Relaxed structures from a DFT study of these cases:
- a 2-atom Ni cluster on monolayer 1T-PtSe2
- a single Ni adatom on monolayer 1T-PtSe2
- a 3-atom Ni cluster on monolayer 1T-PtSe2
- a 4-atom Ni cluster on monolayer 1T-PtSe2
- a 5-atom Ni cluster on monolayer 1T-PtSe2
- a 6-atom Ni cluster on monolayer 1T-PtSe2

They can include metastable forms and reference structures, such as a clean host or a free molecule. Learned potentials proposed many of the starting structures, and made any amorphous part.

A slab (Ni6Pt16Se32, net moment 3 μB), relaxed in r2SCAN+rVV10:
54
Lattice="14.7368 0 0 7.3684 12.7624 0 0 0 21.2" pbc="T T F"
Se 11.036 8.416 1.772
Se 7.238 8.442 1.91
Se 14.975 8.401 1.852
Se 9.193 11.8 1.923
Se 3.687 2.208 2.021
Se 9.187 5.302 2.042
Se 12.907 5.309 2.016
Se 16.596 5.316 1.995
Se 5.554 5.381 1.98
Se 18.46 8.499 1.986
Se 20.253 11.688 2.047
Se 12.903 11.793 1.96
Se 7.365 2.112 2.103
Se 11.038 2.124 2.071
Se 14.726 2.138 2.053
Se 16.554 11.694 2.086
Pt 12.958 9.492 2.976
Pt 9.194 9.553 3.055
Pt 3.657 0.056 3.314
Pt 3.704 6.386 3.313
Pt 11.047 6.397 3.3
Pt 14.786 6.381 3.312
Pt 16.652 9.527 3.332
Pt 14.727 0.012 3.358
Pt 5.535 3.233 3.364
Pt 9.206 3.194 3.405
Pt 12.891 3.202 3.375
Pt 16.586 3.229 3.36
Pt 7.35 6.397 3.352
Pt 5.529 9.552 3.356
Pt 14.706 12.751 3.439
Pt 18.411 12.757 3.393
Se 11.067 10.531 4.381
Se 9.238 7.55 4.631
Se 12.897 7.473 4.589
Se 9.201 1.053 4.738
Se 12.884 1.064 4.702
Se 3.693 4.291 4.672
Se 7.366 4.282 4.712
Se 11.057 4.294 4.694
Se 14.731 4.284 4.696
Se 5.517 7.442 4.678
Se 16.615 7.415 4.662
Se 14.632 10.45 4.654
Se 7.505 10.588 4.667
Se 18.44 10.624 4.715
Se 1.674 1.136 4.811
Se 5.4 1.082 4.808
Ni 12.684 9.534 5.632
Ni 9.941 12.055 5.731
Ni 9.522 9.662 5.764
Ni 13.362 11.878 5.874
Ni 4.275 0.36 6.758
Ni 11.404 10.846 7.085

A slab (Ni6Pt16Se32, net moment 2.1 μB), relaxed in r2SCAN+rVV10:
54
Lattice="14.7368 0 0 7.3684 12.7624 0 0 0 21.2" pbc="T T F"
Se 16.81 11.604 1.82
Se 3.721 2.115 1.886
Se 9.118 11.653 1.905
Se 12.87 11.663 1.893
Se 20.308 11.679 1.927
Se 11.101 2.122 2.037
Se 14.673 2.099 1.961
Se 7.401 2.189 2.011
Se 5.525 5.337 2.043
Se 16.589 5.375 1.993
Se 7.382 8.492 1.965
Se 11.059 8.46 2.02
Se 14.741 8.495 2.031
Se 18.432 8.526 1.961
Se 9.19 5.283 2.133
Se 12.911 5.301 2.099
Pt 14.82 12.699 3.042
Pt 1.852 3.171 3.166
Pt 11.029 12.726 3.201
Pt 5.515 3.186 3.311
Pt 5.543 9.578 3.271
Pt 9.202 9.56 3.294
Pt 12.884 9.576 3.313
Pt 16.614 9.592 3.3
Pt 18.492 12.727 3.29
Pt 22.084 12.752 3.315
Pt 12.909 3.165 3.403
Pt 7.352 6.421 3.375
Pt 11.057 6.366 3.406
Pt 14.766 6.393 3.391
Pt 18.42 6.439 3.351
Pt 9.208 3.153 3.451
Se 7.371 10.627 4.623
Se 18.458 10.627 4.621
Se 11.034 10.653 4.594
Se 14.726 10.717 4.599
Se 9.148 0.912 4.659
Se 12.904 1.028 4.689
Se 1.873 1.096 4.667
Se 5.261 1.078 4.682
Se 11.064 4.226 4.745
Se 14.836 4.2 4.712
Se 5.511 7.512 4.671
Se 9.209 7.473 4.69
Se 12.909 7.469 4.699
Se 16.589 7.503 4.686
Se 3.633 4.357 4.77
Se 7.159 4.444 4.96
Ni 7.085 0.162 5.585
Ni 7.782 2.463 5.694
Ni 2.015 3.124 5.759
Ni 5.359 3.459 5.953
Ni 3.879 1.693 6.347
Ni 6.101 1.595 7.185

A slab (Ni6Pt16Se32, net moment 3.4 μB), relaxed in r2SCAN+rVV10:
54
Lattice="14.7368 0 0 7.3684 12.7624 0 0 0 21.2" pbc="T T F"
Se 11.083 2.046 1.819
Se 12.977 5.331 1.822
Se 7.17 2.046 1.914
Se 14.894 2.036 1.946
Se 9.149 5.357 1.853
Se 11.025 8.72 1.916
Se 3.663 2.128 2.034
Se 14.739 8.519 2.034
Se 9.199 11.715 2.036
Se 12.869 11.713 2.004
Se 16.571 11.691 2.033
Se 5.524 5.3 2.098
Se 16.605 5.308 2.071
Se 7.382 8.522 2.097
Se 18.438 8.499 2.086
Se 20.285 11.681 2.071
Pt 9.187 3.158 3.034
Pt 11.069 6.421 3.038
Pt 12.938 3.164 3.103
Pt 3.672 0.007 3.346
Pt 7.327 -0.001 3.34
Pt 11.052 0.012 3.324
Pt 14.726 6.376 3.325
Pt 12.875 9.609 3.341
Pt 1.863 3.172 3.393
Pt 5.484 3.155 3.39
Pt 3.691 6.375 3.419
Pt 7.407 6.36 3.387
Pt 5.535 9.569 3.42
Pt 9.221 9.627 3.391
Pt 16.574 9.575 3.378
Pt 7.395 12.753 3.393
Se 11.109 4.215 4.372
Se 9.205 1.126 4.621
Se 12.819 1.169 4.644
Se 14.604 4.266 4.643
Se 12.837 7.416 4.623
Se 5.505 1.034 4.695
Se 1.856 1.055 4.715
Se 7.465 4.162 4.697
Se 5.557 7.426 4.74
Se 9.336 7.414 4.703
Se 16.551 7.443 4.707
Se 14.729 10.64 4.696
Se 11.068 10.67 4.696
Se 18.408 10.661 4.707
Se 3.679 4.251 4.756
Se 7.369 10.641 4.756
Ni 9.329 3.199 5.687
Ni 11.096 6.277 5.691
Ni 8.827 5.538 5.97
Ni 11.614 2.627 6.122
Ni 12.758 4.617 6.128
Ni 10.601 4.52 7.213

A slab (Ni6Pt16Se32, net moment 4.5 μB), relaxed in r2SCAN+rVV10:
54
Lattice="14.7368 0 0 7.3684 12.7624 0 0 0 21.2" pbc="T T F"
Se 15.027 8.356 1.749
Se 5.563 5.323 1.923
Se 18.514 8.463 1.879
Se 7.372 2.119 2.006
Se 11.056 2.141 2.002
Se 14.745 2.133 2.049
Se 9.233 5.313 1.988
Se 12.9 5.346 2.002
Se 16.595 5.285 1.973
Se 7.392 8.506 1.961
Se 10.978 8.557 2.009
Se 16.579 11.686 1.969
Se 20.275 11.711 1.993
Se 3.672 2.073 2.075
Se 9.213 11.709 2.138
Se 12.809 11.742 2.067
Pt 13.008 9.493 3.017
Pt 3.723 6.368 3.249
Pt 16.691 9.51 3.213
Pt 7.36 0.005 3.345
Pt 11.047 -0.001 3.307
Pt 5.539 3.214 3.316
Pt 9.216 3.196 3.33
Pt 12.89 3.215 3.338
Pt 7.381 6.381 3.284
Pt 11.04 6.411 3.32
Pt 14.787 6.393 3.287
Pt 5.542 9.563 3.28
Pt 14.697 0.005 3.386
Pt 16.584 3.213 3.373
Pt 9.164 9.57 3.416
Pt 3.633 0.001 3.51
Se 9.215 1.053 4.646
Se 3.714 4.285 4.646
Se 7.371 4.275 4.634
Se 5.537 7.439 4.596
Se 16.649 7.427 4.585
Se 12.908 7.538 4.575
Se 14.764 10.431 4.561
Se 18.439 10.621 4.612
Se 5.514 1.113 4.737
Se 12.842 1.086 4.668
Se 11.051 4.277 4.651
Se 14.723 4.298 4.673
Se 9.191 7.418 4.665
Se 7.287 10.637 4.709
Se 1.688 1.136 4.807
Se 10.67 10.738 5.112
Ni 12.711 9.865 5.492
Ni 13.75 12.019 5.796
Ni 10.312 12.699 6.291
Ni 4.969 0.898 6.958
Ni 11.976 11.372 7.193
Ni 3.512 0.134 8.484

A slab (Ni6Pt16Se32, net moment 4 μB), relaxed in r2SCAN+rVV10:
54
Lattice="14.7368 0 0 7.3684 12.7624 0 0 0 21.2" pbc="T T F"
Se 10.844 2.032 0.25
Se 12.856 5.43 1.849
Se 14.79 2.093 1.91
Pt 12.374 2.88 1.879
Se 7.34 2.114 2.038
Se 9.222 5.373 2.048
Se 9.323 11.618 1.979
Se 16.561 11.675 2.026
Se 20.289 11.661 1.978
Pt 11.043 0.515 2.127
Se 3.683 2.162 2.081
Pt 9.657 2.928 2.148
Se 5.527 5.329 2.144
Se 16.574 5.306 2.15
Se 7.372 8.494 2.087
Se 11.073 8.494 2.055
Se 14.774 8.509 2.057
Se 18.434 8.481 2.128
Se 12.994 11.743 2.057
Pt 7.424 12.728 3.219
Pt 7.462 0.038 3.436
Pt 5.545 3.205 3.446
Pt 11.06 6.382 3.419
Pt 14.727 6.394 3.422
Pt 9.236 9.562 3.385
Pt 12.929 9.595 3.365
Pt 16.611 9.573 3.43
Pt 20.254 9.583 3.426
Pt 11.094 12.761 3.352
Pt 16.554 3.181 3.452
Pt 3.682 6.373 3.475
Pt 7.377 6.362 3.457
Ni 12.832 4.438 3.867
Ni 13.783 2.126 4.02
Ni 11.243 2.264 4.21
Ni 9.087 3.242 4.634
Ni 18.531 12.646 4.595
Se 1.826 0.993 4.661
Se 5.551 1.061 4.728
Se 12.901 7.491 4.719
Se 11.089 10.648 4.684
Se 14.764 10.649 4.722
Se 7.386 10.699 4.661
Se 3.666 4.217 4.779
Se 16.549 7.448 4.769
Se 5.546 7.463 4.771
Se 9.226 7.454 4.752
Se 18.425 10.387 4.938
Se 7.155 4.371 4.965
Se 9.19 1.001 5.056
Se 14.869 4.342 5.063
Se 10.929 4.438 5.289
Se 12.768 1.065 5.799
Ni 12.856 3.297 5.884

A slab (Ni6Pt16Se32, net moment 0.3 μB), relaxed in PBEsol:
54
Lattice="14.8016 0 0 7.4008 12.8186 0 0 0 21.2933" pbc="T T F"
Se 3.698 2.069 1.86
Se 7.53 2.169 1.924
Se 12.913 11.684 1.944
Se 16.86 11.652 1.921
Se 14.684 2.087 2.031
Se 16.641 5.444 1.992
Se 5.54 5.471 1.972
Se 7.421 8.56 2.042
Se 18.504 8.608 2.006
Se 9.158 11.73 2.031
Se 20.361 11.738 2.012
Se 11.098 8.504 2.113
Se 14.805 8.533 2.108
Se 11.109 2.141 2.178
Se 9.238 5.325 2.177
Se 12.962 5.313 2.189
Pt 14.885 12.755 3.035
Pt 1.848 3.196 3.099
Pt 5.565 3.215 3.081
Pt 18.5 6.487 3.318
Pt 5.563 9.627 3.314
Pt 11.098 12.798 3.277
Pt 14.832 6.416 3.429
Pt 7.371 6.459 3.376
Pt 9.244 9.613 3.366
Pt 12.939 9.616 3.37
Pt 16.69 9.623 3.354
Pt 18.558 12.772 3.368
Pt 22.146 12.796 3.373
Pt 9.23 3.178 3.478
Pt 12.959 3.176 3.481
Pt 11.099 6.394 3.457
Se 5.62 1.1 4.487
Se 1.823 1.176 4.636
Se 3.654 4.32 4.576
Se 5.525 7.528 4.647
Se 11.095 10.718 4.633
Se 14.799 10.745 4.624
Se 9.156 0.923 4.673
Se 12.944 1.027 4.739
Se 14.955 4.214 4.702
Se 7.157 4.305 4.726
Se 9.229 7.494 4.702
Se 12.965 7.492 4.722
Se 16.677 7.509 4.686
Se 7.39 10.667 4.662
Se 18.537 10.656 4.658
Se 11.088 4.258 4.778
Ni 14.672 12.816 5.642
Ni 3.792 1.322 5.73
Ni 7.748 2.384 5.689
Ni 2.086 3.163 5.703
Ni 5.296 3.272 5.685
Ni 5.866 1.358 6.889

A slab (Ni6Pt16Se32, net moment 0.6 μB), relaxed in rev-vdW-DF2:
54
Lattice="14.8747 0 0 7.4374 12.8819 0 0 0 21.3984" pbc="T T F"
Se 3.696 2.108 1.821
Se 7.564 2.163 1.912
Se 12.993 11.731 1.902
Se 16.948 11.716 1.925
Se 14.78 2.106 2.039
Se 5.565 5.511 1.954
Se 16.725 5.457 2.006
Se 7.447 8.607 2.02
Se 18.587 8.659 2.009
Se 9.178 11.768 1.978
Se 20.461 11.793 2.005
Se 9.291 5.356 2.144
Se 11.154 8.541 2.083
Se 14.885 8.578 2.106
Se 11.168 2.145 2.164
Se 13.034 5.341 2.177
Pt 5.588 3.238 3.081
Pt 14.949 12.82 3.08
Pt 1.873 3.209 3.159
Pt 11.137 12.853 3.219
Pt 18.595 6.519 3.348
Pt 5.589 9.677 3.342
Pt 7.41 6.495 3.382
Pt 9.285 9.657 3.367
Pt 13 9.665 3.376
Pt 16.768 9.68 3.393
Pt 18.654 12.839 3.397
Pt 22.267 12.859 3.39
Pt 9.275 3.195 3.483
Pt 13.026 3.192 3.499
Pt 11.155 6.426 3.467
Pt 14.906 6.45 3.458
Se 5.553 1.091 4.453
Se 9.188 0.934 4.75
Se 1.9 1.14 4.693
Se 7.233 4.31 4.738
Se 3.68 4.352 4.676
Se 9.276 7.53 4.744
Se 16.761 7.548 4.75
Se 5.562 7.564 4.699
Se 7.436 10.72 4.706
Se 18.631 10.715 4.722
Se 11.141 10.778 4.652
Se 14.847 10.808 4.696
Se 13.02 1.034 4.792
Se 15.018 4.232 4.775
Se 11.141 4.279 4.82
Se 13.023 7.536 4.77
Ni 7.195 0.075 5.707
Ni 5.382 3.254 5.724
Ni 7.841 2.436 5.834
Ni 2.091 3.147 5.796
Ni 3.89 1.368 5.97
Ni 5.984 1.464 7.133

A slab (Ni6Pt16Se32, net moment 1 μB), relaxed in PBEsol:
54
Lattice="14.8016 0 0 7.4008 12.8186 0 0 0 21.2933" pbc="T T F"
Se 7.183 2.042 1.941
Se 11.147 2.062 1.88
Se 13.038 5.339 1.881
Se 9.187 5.378 1.899
Se 11.074 8.781 1.942
Se 14.947 2.053 2.027
Se 12.905 11.777 2.023
Se 3.676 2.151 2.09
Se 16.687 5.32 2.116
Se 18.524 8.533 2.125
Se 14.792 8.576 2.057
Se 16.62 11.743 2.056
Se 20.389 11.729 2.116
Se 9.226 11.765 2.089
Se 5.559 5.319 2.152
Se 7.424 8.55 2.152
Pt 9.204 3.151 3.028
Pt 11.124 6.478 3.028
Pt 12.998 3.176 3.174
Pt 11.097 -0.001 3.317
Pt 14.8 6.413 3.318
Pt 12.929 9.664 3.347
Pt 14.748 12.813 3.347
Pt 3.679 0.013 3.357
Pt 1.869 3.192 3.432
Pt 5.501 3.161 3.41
Pt 3.712 6.403 3.433
Pt 7.442 6.386 3.423
Pt 5.562 9.607 3.434
Pt 16.643 9.618 3.373
Pt 9.264 9.679 3.41
Pt 7.421 12.809 3.431
Se 11.15 4.246 4.41
Se 9.247 1.121 4.589
Se 7.52 4.131 4.647
Se 9.432 7.446 4.648
Se 12.904 7.455 4.59
Se 5.521 1.03 4.683
Se 1.864 1.06 4.722
Se 12.849 1.131 4.654
Se 14.693 4.329 4.653
Se 5.58 7.46 4.729
Se 16.626 7.483 4.674
Se 11.119 10.727 4.683
Se 14.792 10.688 4.665
Se 18.484 10.701 4.674
Se 3.701 4.275 4.752
Se 7.399 10.681 4.752
Ni 9.4 3.191 5.636
Ni 11.187 6.292 5.636
Ni 8.825 5.587 5.77
Ni 11.689 2.614 5.985
Ni 12.834 4.606 5.989
Ni 10.687 4.514 7.039

A slab (Ni6Pt16Se32, net moment 1.4 μB), relaxed in rev-vdW-DF2:
54
Lattice="14.8747 0 0 7.4374 12.8819 0 0 0 21.3984" pbc="T T F"
Se 7.23 2.061 1.931
Se 11.188 2.075 1.871
Se 9.246 5.397 1.912
Se 13.094 5.376 1.872
Se 11.127 8.81 1.931
Se 15.026 2.06 1.989
Se 14.867 8.614 2.045
Se 12.974 11.832 2.002
Se 16.707 11.801 2.045
Se 3.69 2.159 2.059
Se 5.584 5.348 2.132
Se 16.766 5.352 2.096
Se 7.456 8.593 2.133
Se 18.613 8.578 2.11
Se 9.273 11.827 2.058
Se 20.482 11.787 2.096
Pt 9.255 3.167 3.084
Pt 11.181 6.505 3.084
Pt 13.067 3.191 3.173
Pt 11.151 0.002 3.339
Pt 14.87 6.444 3.34
Pt 3.698 0.012 3.362
Pt 1.88 3.206 3.431
Pt 5.526 3.179 3.416
Pt 3.728 6.436 3.446
Pt 7.478 6.418 3.44
Pt 5.588 9.656 3.449
Pt 9.307 9.727 3.416
Pt 12.992 9.71 3.36
Pt 16.725 9.666 3.393
Pt 7.46 12.871 3.43
Pt 14.821 12.878 3.359
Se 11.236 4.248 4.47
Se 5.545 1.038 4.72
Se 9.288 1.109 4.658
Se 12.92 1.15 4.693
Se 7.548 4.166 4.719
Se 14.76 4.338 4.692
Se 9.463 7.482 4.719
Se 12.981 7.505 4.658
Se 16.708 7.518 4.726
Se 14.861 10.743 4.711
Se 11.17 10.781 4.72
Se 18.576 10.756 4.726
Se 1.873 1.066 4.753
Se 3.717 4.293 4.789
Se 5.606 7.497 4.775
Se 7.438 10.738 4.79
Ni 9.456 3.213 5.726
Ni 11.242 6.308 5.726
Ni 8.855 5.623 5.904
Ni 11.753 2.612 6.124
Ni 12.912 4.621 6.126
Ni 10.741 4.535 7.179

A slab (Ni6Pt16Se32, net moment 3.5 μB), relaxed in r2SCAN+rVV10:
54
Lattice="14.7368 0 0 7.3684 12.7624 0 0 0 21.2" pbc="T T F"
Se 3.493 2.025 1.837
Se 5.45 5.336 1.838
Se 7.411 2.084 1.905
Se 9.283 5.299 1.915
Se 7.362 8.691 1.885
Se 9.168 11.758 1.899
Se 14.76 2.138 1.997
Se 11.058 8.528 1.995
Se 12.908 11.685 1.996
Se 11.135 2.09 2.063
Se 12.94 5.279 2.076
Se 16.588 5.323 2.083
Se 14.76 8.485 2.084
Se 18.435 8.491 2.098
Se 16.601 11.682 2.088
Se 20.222 11.692 2.054
Pt 5.449 3.146 3.045
Pt 7.361 6.432 3.058
Pt 7.366 0.002 3.338
Pt 14.728 0.011 3.305
Pt 1.837 3.156 3.345
Pt 9.218 3.185 3.287
Pt 11.059 6.388 3.317
Pt 9.207 9.658 3.266
Pt 11.009 12.752 3.267
Pt 12.95 3.16 3.402
Pt 3.725 6.353 3.382
Pt 14.754 6.366 3.425
Pt 5.552 9.587 3.378
Pt 12.893 9.575 3.353
Pt 16.594 9.557 3.419
Pt 18.433 12.749 3.429
Se 7.277 4.328 4.426
Se 1.836 1.03 4.631
Se 5.486 1.08 4.609
Se 3.77 4.161 4.641
Se 9.096 7.527 4.626
Se 7.397 10.675 4.647
Se 11.044 10.66 4.642
Se 12.931 1.042 4.723
Se 9.124 1.118 4.727
Se 14.779 4.234 4.744
Se 5.653 7.382 4.67
Se 12.857 7.447 4.702
Se 16.619 7.422 4.744
Se 14.723 10.645 4.699
Se 11.052 4.268 4.814
Se 18.439 10.614 4.755
Ni 5.761 3.143 5.692
Ni 7.594 6.145 5.76
Ni 8.997 4.074 5.881
Ni 10.182 6.072 5.873
Ni 7.782 2.18 6.43
Ni 7.094 4.247 7.231

A slab (Ni6Pt16Se32, net moment 3.5 μB), relaxed in r2SCAN+rVV10:
54
Lattice="14.7368 0 0 7.3684 12.7624 0 0 0 21.2" pbc="T T F"
Se 11.019 2.205 1.844
Se 14.787 2.212 1.83
Se 20.261 11.615 1.839
Se 9.368 11.569 1.912
Se 16.395 11.56 1.891
Se 3.691 2.122 2.022
Se 7.357 2.129 2.015
Se 12.889 5.474 1.983
Se 11.062 8.47 2.048
Se 14.73 8.495 2.032
Se 12.887 11.653 1.983
Se 5.525 5.343 2.084
Se 9.205 5.344 2.081
Se 16.58 5.352 2.073
Se 7.38 8.516 2.105
Se 18.401 8.516 2.098
Pt 7.421 12.749 3.019
Pt 18.369 12.743 3.021
Pt 12.901 3.233 3.159
Pt 9.218 3.186 3.326
Pt 16.574 3.187 3.324
Pt 12.893 9.554 3.347
Pt 11.075 12.723 3.324
Pt 14.706 12.725 3.311
Pt 5.524 3.185 3.365
Pt 7.366 6.392 3.426
Pt 11.052 6.396 3.415
Pt 14.732 6.412 3.401
Pt 18.418 6.394 3.421
Pt 9.261 9.551 3.393
Pt 16.524 9.556 3.386
Pt 20.26 9.619 3.392
Se 12.972 1.071 4.343
Se 1.799 1.026 4.614
Se 9.236 1.037 4.607
Se 5.528 1.05 4.675
Se 11.095 4.129 4.679
Se 3.674 4.23 4.702
Se 7.377 4.227 4.701
Se 14.717 4.16 4.68
Se 5.522 7.487 4.743
Se 12.896 7.461 4.727
Se 11.09 10.633 4.69
Se 14.695 10.64 4.685
Se 7.403 10.785 4.706
Se 18.379 10.812 4.679
Se 9.21 7.442 4.765
Se 16.576 7.453 4.758
Ni 11.191 0.265 5.648
Ni 14.663 0.131 5.714
Ni 20.25 11.238 5.896
Ni 13.847 2.408 6.012
Ni 11.598 2.464 6.425
Ni 12.848 0.613 7.197

A slab (Ni6Pt16Se32, net moment 0.5 μB), relaxed in PBEsol:
54
Lattice="14.8016 0 0 7.4008 12.8186 0 0 0 21.2933" pbc="T T F"
Se 5.445 5.404 1.772
Se 3.516 1.996 1.922
Se 7.446 2.035 1.933
Se 9.356 5.351 1.927
Se 7.431 8.777 1.927
Se 11.213 2.073 2.029
Se 14.828 2.128 2.027
Se 9.254 11.747 2.033
Se 20.374 11.732 2.032
Se 12.946 5.335 2.138
Se 16.621 5.333 2.077
Se 18.495 8.577 2.073
Se 16.656 11.755 2.146
Se 11.094 8.543 2.174
Se 14.789 8.556 2.153
Se 12.952 11.759 2.175
Pt 5.482 3.195 2.973
Pt 7.375 6.472 2.975
Pt 9.285 3.186 3.189
Pt 1.835 3.169 3.347
Pt 3.712 6.404 3.303
Pt 7.415 12.812 3.312
Pt 13.004 3.163 3.382
Pt 11.081 6.39 3.446
Pt 14.8 6.403 3.42
Pt 5.572 9.644 3.35
Pt 16.66 9.614 3.426
Pt 9.239 9.669 3.398
Pt 11.047 12.802 3.396
Pt 18.567 12.796 3.382
Pt 7.411 0.027 3.452
Pt 12.948 9.617 3.464
Se 7.318 4.314 4.315
Se 3.758 4.252 4.569
Se 5.603 7.436 4.57
Se 13.01 1.037 4.665
Se 1.813 1.061 4.666
Se 5.511 1.268 4.651
Se 11.112 4.188 4.737
Se 14.829 4.257 4.7
Se 9.063 7.406 4.655
Se 12.945 7.462 4.744
Se 16.686 7.453 4.688
Se 7.388 10.72 4.666
Se 11.087 10.691 4.749
Se 14.814 10.693 4.746
Se 18.53 10.67 4.704
Se 9.341 1.094 4.754
Ni 5.618 3.366 5.602
Ni 7.299 6.262 5.607
Ni 7.43 1.743 5.778
Ni 9.481 3.075 5.813
Ni 9.611 5.506 5.805
Ni 7.627 4.14 6.564

A slab (Ni6Pt16Se32, net moment 1.5 μB), relaxed in rev-vdW-DF2:
54
Lattice="14.8747 0 0 7.4374 12.8819 0 0 0 21.3984" pbc="T T F"
Se 5.487 5.398 1.848
Se 3.527 2.036 1.88
Se 7.468 2.088 1.893
Se 9.375 5.371 1.9
Se 7.436 8.786 1.932
Se 14.892 2.139 2.032
Se 11.157 8.623 2.05
Se 13.006 11.791 2.045
Se 9.256 11.866 1.959
Se 11.273 2.086 2.071
Se 13.064 5.328 2.105
Se 16.734 5.365 2.107
Se 14.887 8.572 2.126
Se 18.614 8.587 2.133
Se 16.768 11.792 2.121
Se 20.435 11.789 2.08
Pt 5.486 3.17 3.05
Pt 7.427 6.497 3.07
Pt 9.321 3.207 3.243
Pt 11.16 6.446 3.34
Pt 9.29 9.753 3.337
Pt 11.111 12.875 3.335
Pt 7.433 0.005 3.357
Pt 14.866 0.005 3.36
Pt 1.849 3.181 3.377
Pt 13.076 3.182 3.437
Pt 3.754 6.415 3.403
Pt 5.607 9.677 3.428
Pt 13.011 9.668 3.413
Pt 14.891 6.427 3.459
Pt 16.749 9.651 3.454
Pt 18.62 12.861 3.462
Se 7.362 4.326 4.378
Se 1.849 1.048 4.692
Se 5.568 1.147 4.65
Se 9.19 1.158 4.728
Se 3.793 4.219 4.681
Se 5.706 7.436 4.701
Se 12.976 7.506 4.743
Se 9.183 7.556 4.656
Se 7.46 10.778 4.716
Se 11.148 10.764 4.711
Se 14.867 10.758 4.741
Se 13.052 1.046 4.768
Se 11.133 4.307 4.804
Se 14.916 4.272 4.776
Se 16.775 7.491 4.775
Se 18.609 10.715 4.795
Ni 5.763 3.277 5.684
Ni 7.617 6.151 5.753
Ni 9.07 4.024 5.883
Ni 10.257 6.083 5.924
Ni 7.793 2.136 6.296
Ni 7.202 4.299 7.23

A slab (Ni6Pt16Se32, net moment 1 μB), relaxed in PBEsol:
54
Lattice="14.8016 0 0 7.4008 12.8186 0 0 0 21.2933" pbc="T T F"
Se 11.06 2.21 1.881
Se 14.849 2.215 1.871
Se 9.44 11.608 1.94
Se 16.466 11.612 1.949
Se 20.348 11.673 1.901
Se 12.952 5.508 2.022
Se 12.951 11.698 2.023
Se 3.723 2.113 2.057
Se 7.381 2.111 2.061
Se 5.551 5.365 2.129
Se 9.251 5.38 2.116
Se 16.653 5.384 2.113
Se 11.1 8.524 2.086
Se 14.801 8.524 2.086
Se 7.417 8.563 2.156
Se 18.486 8.563 2.155
Pt 7.468 12.808 3.024
Pt 18.432 12.801 3.035
Pt 12.957 3.261 3.166
Pt 1.853 3.202 3.316
Pt 9.251 3.2 3.32
Pt 11.132 12.775 3.346
Pt 5.551 3.194 3.375
Pt 7.402 6.421 3.436
Pt 11.104 6.434 3.426
Pt 14.799 6.433 3.425
Pt 18.502 6.422 3.435
Pt 9.312 9.594 3.412
Pt 12.95 9.591 3.357
Pt 16.588 9.593 3.414
Pt 20.352 9.66 3.425
Pt 14.769 12.773 3.352
Se 12.943 1.129 4.4
Se 1.802 1.038 4.582
Se 9.292 1.04 4.601
Se 11.114 4.147 4.648
Se 7.462 10.861 4.649
Se 5.548 1.056 4.668
Se 3.692 4.247 4.674
Se 7.411 4.245 4.675
Se 14.8 4.154 4.655
Se 5.552 7.511 4.73
Se 12.951 7.493 4.717
Se 11.148 10.677 4.684
Se 14.752 10.674 4.687
Se 18.439 10.847 4.654
Se 9.252 7.476 4.75
Se 16.65 7.475 4.75
Ni 11.14 0.112 5.647
Ni 14.717 0.148 5.627
Ni 20.35 11.254 5.779
Ni 11.755 2.377 5.986
Ni 14.053 2.419 5.985
Ni 12.934 0.584 7.04

A slab (Ni6Pt16Se32, net moment 1.2 μB), relaxed in rev-vdW-DF2:
54
Lattice="14.8747 0 0 7.4374 12.8819 0 0 0 21.3984" pbc="T T F"
Se 11.109 2.217 1.878
Se 14.914 2.214 1.879
Se 9.478 11.672 1.925
Se 16.561 11.676 1.933
Se 20.453 11.744 1.908
Se 3.735 2.129 2.044
Se 7.418 2.127 2.044
Se 13.016 5.532 1.997
Se 13.022 11.762 1.999
Se 5.577 5.39 2.109
Se 9.294 5.406 2.095
Se 16.735 5.401 2.099
Se 7.453 8.6 2.129
Se 11.162 8.565 2.052
Se 14.873 8.565 2.056
Se 18.579 8.602 2.133
Pt 7.511 12.864 3.074
Pt 18.531 12.875 3.084
Pt 13.009 3.278 3.191
Pt 1.857 3.215 3.344
Pt 9.293 3.219 3.341
Pt 5.577 3.211 3.392
Pt 7.438 6.452 3.448
Pt 11.159 6.468 3.428
Pt 14.873 6.467 3.431
Pt 18.592 6.451 3.447
Pt 9.362 9.639 3.41
Pt 13.017 9.64 3.361
Pt 16.674 9.64 3.417
Pt 20.454 9.705 3.438
Pt 11.189 12.837 3.355
Pt 14.847 12.839 3.361
Se 13.015 1.149 4.466
Se 1.831 1.044 4.654
Se 9.326 1.049 4.657
Se 5.577 1.059 4.71
Se 11.158 4.186 4.708
Se 14.854 4.169 4.704
Se 3.708 4.268 4.726
Se 7.444 4.269 4.726
Se 11.204 10.726 4.717
Se 14.829 10.725 4.721
Se 7.494 10.886 4.715
Se 18.536 10.893 4.721
Se 5.578 7.546 4.774
Se 9.301 7.517 4.785
Se 13.017 7.532 4.75
Se 16.732 7.514 4.789
Ni 11.225 0.131 5.732
Ni 14.806 0.127 5.712
Ni 20.454 11.285 5.901
Ni 11.903 2.426 6.085
Ni 14.226 2.412 6.14
Ni 13.033 0.577 7.174
